{"compound": "Ge impurity at the coincidence interface of (110)-oriented Mo and (0001)-oriented Ru", "system": "one impurity atom per 1.05 nm², near-coincidence match of 15:16 surface cells, in-plane rotation 24.7°, misfit accommodated by straining the ruthenium 3% and 0.9%", "method": "RPBE", "remark": "the same calculation in r2SCAN missed its lab check; an idealized interface, with no sites tried inside the Ru", "Rice-Wang change in work of separation per solute atom, solute on the Mo fracture surface (negative if embrittling) [eV]": -1.01}
{"compound": "amorphous indium gallium zinc oxide with an atomic ratio of In:Ga:Zn = 1:2:1", "system": "Zn atom (bonded to 4 O; 1.90 Å from the defect) at an O vacancy holding one H (charge +1; as H on metal; the missing O was bonded to 1 In and 2 Zn; nearest metals Zn at 1.9 Å, In at 1.9 Å, Zn at 1.9 Å, Ga at 3.5 Å and Ga at 3.7 Å)", "method": "r2SCAN meta-GGA", "remark": "not checked against measurements; a learned potential made the glass; includes a lasting rearrangement of the glass; without the cell's charged background, about 0.2 eV higher per unit of positive charge; with the core hole its sign may differ", "initial-state contribution to the Zn 1s binding energy shift from the average over Zn atoms in the defect-free film [eV]": 0.55, "Zn 1s binding energy shift in the initial-state approximation, relative to the same atom without the defect [eV]": 0.64}
{"compound": "amorphous indium gallium zinc oxide with an atomic ratio of In:Ga:Zn = 5:1:3", "system": "O atom (bonded to 2 Ga and 2 Zn at 1.88 to 2.04 Å), pristine, quenched model 6", "method": "r2SCAN meta-GGA", "remark": "such values missed their lab check; a learned potential made the glass", "oxygen-17 quadrupolar coupling C_Q [MHz]": 1.65, "η (EFG)": 0.34}
{"compound": "amorphous SiO2 with a surface OH density of 4.1 nm⁻²", "system": "reaction (O)2GaMe* + H2O → (O)2Ga(OH)* + CH4 (co-reactant's ligand exchange; following O-H* + GaMe3 → O-GaMe2* + CH4 and then O-H* + O-GaMe2* → (O)2GaMe* + CH4; the grafted Ga is bonded to two O of the surface), 1.45 nm² surface cell", "method": "transition-state theory on HSE06-D3(BJ)//r²SCAN+rVV10 with a CCSD(T) cluster correction", "remark": "r2SCAN+rVV10 missed its lab check on barriers; one patch of a glass that a learned potential made", "log10 surface reaction rate constant (s⁻¹, from the adsorbed state, 400 °C)": -0.2}
{"compound": "an adlayer of atomic O on Al/Ru-terminated RuAl(110)", "system": "1.01 nm² cell", "method": "RPBE//rev-vdW-DF2", "remark": "not checked against measurements; the surface itself rearranges; at best metastable in rev-vdW-DF2; lies above a mixture of thinner and denser layers in rev-vdW-DF2; may be far too high, as forms that rebuild the surface were set aside", "mean reaction energy per adsorbate for forming the adlayer from O2(g), at 12.8 nm⁻² [eV]": -2.48}
{"compound": "initially clean m-ZrO2(001) after O → 2 Br exchange at 2.8 O/nm² (rearranged structure)", "system": "surface unit cell of 1.07 nm²", "method": "r²SCAN+rVV10", "remark": "a rebuilt layer, which a real surface needn't reach", "vacuum-level shift ΔE_vac from the unmodified surface, with the slab-interior potential as reference [eV]": 0.29}
{"compound": "Ni(acac)2 + SiH2Cl2 → Ni(SiHCl2)(acac) + Hacac (gas-phase silylation)", "system": "Hacac: acetylacetone (enol), acac: acetylacetonate", "method": "PW6B95-D3(BJ)//ωB97X-D3(BJ)", "remark": "not checked against measurements; a ground state's spin is unsure; an atom bridges the metal and another atom in the product", "enthalpy of reaction at 298 K [kJ mol⁻¹]": 126.0}
{"compound": "diffusion of the pair of substitutional S and a vacancy on Si sites along the coincidence interface of tetragonal MoSi2(110) with Si-terminated 3C-SiC(111)", "system": "coincidence-site match of 4:9 surface cells, θ = 0.1°, SiC strain -2%, -2.3%", "method": "DFT (PBEsol)", "remark": "the same calculation in r2SCAN missed its lab check; an idealized interface", "activation energy for migration along [-111] [eV]": 2.05, "migration barrier in the plane, perpendicular to [-111] [eV]": 2.05, "minimum migration barrier over directions, relative to the bulk value [eV]": 0.93, "migration barrier in the easiest direction minus the bulk's, plus the segregation energy [eV]": -0.70}
{"compound": "elementary step AlH3Cl* + NiCl* → AlH2Cl* + NiHCl* on Al-terminated NiAl(100)", "method": "r²SCAN+rVV10//rev-vdW-DF2", "remark": "this method puts whole depositions too far uphill", "ΔE_rxn (species adsorbed separately) [eV]": -0.25}
{"compound": "Ta diffusion along the bcc Mo Σ5[001](210) STGB", "method": "RPBE", "remark": "the same calculation in r2SCAN missed its lab check; may depend on the cell's width", "migration barrier of the Ta_Mo–V_Mo complex in the [001] direction [eV]": 2.02, "migration barrier of the Ta_Mo–V_Mo complex in the [1-20] direction [eV]": 3.05, "E_m^[1-20] (Ta interstitial/interstitialcy) [eV]": 2.41}
{"compound": "La atom inserted into amorphous CaMgSi2O6", "system": "charge q = +1, E_F − E_VBM = E_g/2, mean of the per-cell minimum-energy sites", "method": "r²SCAN+rVV10 on r²SCAN geometries", "remark": "not checked against measurements; a learned potential made the glass", "heat of solution relative to bulk La [eV]": -3.06, "insertion energy relative to an isolated La atom [eV]": -7.27}
{"compound": "La/Nb co-substituted Pca2₁ ZrO2 (La on 6.25% of cation sites, Nb on 6.25% of cation sites)", "system": "film orientation (001), biaxial strain 0%, one Zr28La2Nb2O64 SQS, switching path: uniform, via Pbcm, oxygen through the cation planes", "method": "r²SCAN+rVV10", "remark": "not checked against measurements", "transition-state energy for polarization switching, relative to the initial polar state [meV per formula unit]": 120.6, "energy offset of the reversed-polarization state from the starting state, without dopant migration [meV per formula unit]": 1.2, "c-axis spontaneous polarization, half the polarization change on switching [μC/cm2]": 67.8}
{"compound": "amorphous In-Ga-Zn oxide (In:Ga:Zn = 3:2:1)", "system": "O atom (bonded to 2 In and 1 Ga at 1.90 to 2.20 Å), defect-free, quenched sample 7", "method": "HSE06 on r²SCAN geometries", "remark": "such values missed their lab check; a learned potential made the glass; the sign means little, as η is near 1", "oxygen-17 quadrupolar coupling C_Q [MHz]": 5.43}
{"compound": "wurtzite GaN", "system": "Mn–F complex (Mn(Ga)–F(N)), charge -1, spin 5/2, about C1 symmetry, nucleus: Ga with 3 N at 2.00 to 2.06 Å, 3.08 Å from the atom with the most spin", "method": "r²SCAN on HSE06 geometries", "⁶⁹Ga quadrupole coupling constant [MHz]": -23.1, "atomic spin population (Voronoi partitioning) [electrons]": 0.005}
{"compound": "Sb3 supported on 4H-SiC(0001) with one H bonded to every surface Si atom", "system": "energetically preferred 3D or upright adsorption geometry", "method": "r²SCAN+rVV10", "shortest Sb-Sb distance in the cluster [Å]": 2.70, "shortest bond length to surface H [Å]": 3.16, "Σq_Bader over the cluster atoms [e]": 0.03, "Hirshfeld-partitioned net spin moment on the supported cluster [μB]": 0.9, "E_adh, frozen free-cluster reference (positive = bound) [eV]": 0.33}
{"compound": "gaseous AsO", "system": "name: arsenic monoxide", "method": "binary-encounter-Bethe (BEB) theory on G0W0 levels//ωB97X-D3(BJ)", "remark": "this method missed its lab check", "σ_max (total electron-impact ionization) [Å²]": 5.34}